Computed values

Compound  Space group  Method  Result
Ba4Pd3Ge  Pmm2  r2SCAN meta-GGA  states at the Fermi level per eV per atom of its element (Ba 5d) 0.43; states at the Fermi level per eV per atom of its element (Pd 4d) 0.19; states at the Fermi level per eV per atom of its element (Ge 4s) 0.010; states at the Fermi level per eV per atom of its element (Ge 4p) 1.09
Nb2NiRh  I4/mmm  r2SCAN meta-GGA  states at the Fermi level per eV per atom of its element (Nb 4d) 0.91; states at the Fermi level per eV per atom of its element (Ni 3d) 0.49; states at the Fermi level per eV per atom of its element (Rh 4d) 0.54
SrAu12  I4/mmm  r2SCAN meta-GGA  states at the Fermi level per eV per atom of its element (Sr 4d) 0.26; states at the Fermi level per eV per atom of its element (Au 5d) 0.068
La2ScRh3Ge4  P-4m2  r2SCAN meta-GGA  states at the Fermi level per eV per atom of its element (La 5d) 0.48; states at the Fermi level per eV per atom of its element (La 4f) 0.10; states at the Fermi level per eV per atom of its element (Sc 3d) 0.52; states at the Fermi level per eV per atom of its element (Rh 4d) 0.59; states at the Fermi level per eV per atom of its element (Ge 4s) 0.036; states at the Fermi level per eV per atom of its element (Ge 4p) 0.40
CaBi2NpO8  Cmmm  r2SCAN meta-GGA  states at the Fermi level per eV per atom of its element (Ca 3d) 0.005; states at the Fermi level per eV per atom of its element (Bi 6s) 0.19; states at the Fermi level per eV per atom of its element (Bi 6p) 0.011; states at the Fermi level per eV per atom of its element (Np 6d) 0.027; states at the Fermi level per eV per atom of its element (Np 5f) 0.36; states at the Fermi level per eV per atom of its element (O 2p) 0.12
Pd6Cu2Zn  C2/m  r2SCAN meta-GGA  states at the Fermi level per eV per atom of its element (Pd 4d) 0.82; states at the Fermi level per eV per atom of its element (Cu 3d) 0.25; states at the Fermi level per eV per atom of its element (Zn 3d) 0.006
BaMg10Al2  Fmmm  r2SCAN meta-GGA  states at the Fermi level per eV per atom of its element (Ba 5d) 0.94; states at the Fermi level per eV per atom of its element (Al 3p) 0.45
Ti2Ir3Zn2  C2/m  r2SCAN meta-GGA  states at the Fermi level per eV per atom of its element (Ti 3d) 0.56; states at the Fermi level per eV per atom of its element (Ir 5d) 0.35; states at the Fermi level per eV per atom of its element (Zn 3d) 0.016